formula	system	functional	remark	result
SiO$_2$(101) surface (α-cristobalite) bearing 4.9 OH/nm² as single silanols	reaction O-Hf(MeCp)2(OMe)* + H2O + H2O → O-Hf(MeCp)2(OH)* + MeOH + H2O (co-reactant's ligand exchange; following O-H* + Hf(MeCp)2Me(OMe) → O-Hf(MeCp)2(OMe)* + CH4; the grafted Hf is bonded to one O of the surface), cell cross-section 1.63 nm² parallel to the surface	rev-vdW-DF2//r2SCAN+rVV10	not checked against measurements	co-adsorption energy of the two molecules in the initial state, with negative values meaning binding -1.15 eV; reaction energy ΔE, separated reactants → separated products 0.32 eV; reaction energy at the most stable site found, from separated reactants to separated products -0.07 eV; reaction energy excluding product desorption (separated reactants to adsorbed products) -0.40 eV; desorption energy E$_{des}$ of both volatile products 0.72 eV
(NH$_2$ + H)/Si(100)-(2×1) (one pair on each dimer, every NH$_2$ on the same side of the row)	etch step (*Si)2(*SiH)Si(NH2) + HF(g) + H2O(g) → (*Si)2(*SiH)SiF + H2O(g) + NH3(g) (HF replacing NH2, with H2O as the proton's relay), computational cell spanning 1.18 nm² in the surface plane	HSE06-D3(BJ)//r2SCAN+rVV10 with a CCSD(T) cluster correction	not checked against measurements	energy change on co-adsorbing the two unreacted molecules (negative means bound) -1.21 eV; overall reaction energy (isolated reactants to isolated products) -0.78 eV; final-state energy relative to the separated reactants (products still adsorbed) -1.49 eV; combined desorption energy of the two volatile products 0.70 eV
β-Si$_3$N$_4$(0001) with 6.0 × 10¹⁴ NH$_2$/cm² and 6.0 × 10¹⁴ NH/cm²	etch step (*N)2(*NH)SnF + HF(g) + H2O(g) → (*N)2SnF2···*NH2 + H2O(g) (HF adding across the Sn-N back bond (to *NH), with H2O as the proton's relay; Sn in place of the reacting Si atom), computational cell spanning 1.50 nm² in the surface plane	r2SCAN+rVV10	not checked against measurements	energy change on co-adsorbing the two unreacted molecules (negative means bound) -1.37 eV; overall reaction energy (isolated reactants to isolated products) -1.29 eV; final-state energy relative to the separated reactants (products still adsorbed) -1.81 eV; desorption energy E$_{des}$ of the volatile product 0.52 eV